DFT results

Compound & Space group & System & Method & Bader charge of the Ru atom (defect charge +4) [e] & Bader charge of the Ru atom (defect charge +3) [e] & Bader charge of the Ru atom (defect charge +2) [e] & Bader charge of the Ru atom (defect charge +1) [e] & Bader charge of the Ru atom (defect charge 0) [e] & Bader charge of the Ru atom (defect charge -1) [e] \\
\hline
rutile MgF2 & P42/mnm & interstitial Ru & r²SCAN & 2.23 & 1.81 & 1.19 & 0.61 & -0.02 & -0.68 \\